According to transition-state theory on HSE06-D3(BJ)//r²SCAN+rVV10, the reaction Ru(dmbd)(CO)3 → Ru(dmbd)(CO)2* + CO (Ru(dmbd)(CO)3 = tricarbonyl(2,3-dimethylbutadiene)ruthenium) at a full inhibitor layer of acetic acid (bound by AcOH + OH* → C2H3O2* + H2O; 0.7 per nm²) on SiOCH model surface of methylated a-SiO₂ (2.8 Si-CH₃/nm², 1.4 OH/nm²) (1.45 nm² cell, gas at 10 Pa) (remark: not checked against measurements; an unconfirmed saddle; one patch of a glass that a learned potential made; the slab may have a lower form; with estimated vibrations) has an Ea(from adsorbed state, 250 °C) in the Arrhenius rate law of 1.69 eV, a log10(k/s⁻¹) from the adsorbed state at 250 °C of -3.3, a common logarithm of the rate coefficient for the reverse process (per second) at 250 °C of 10.5 and a base-10 logarithm of the reactive sticking coefficient, 250 °C of -16.3.